DFT results

r2SCAN+rVV10 gives initially clean Cu(110) after adsorption of 11.2 S atoms per nm² (0.72 nm² cell) (remark: a rebuilt layer, which a real surface needn't reach; from a provisional projection) an ICOHP_avg,before of retained Cu–Cu back bonds for surface Cu that ends up bonded to 2 added S of -0.86 eV and a mean ICOHP per intact Cu–Cu back bond in the modified surface, surface Cu carrying 2 added S of -0.75 eV.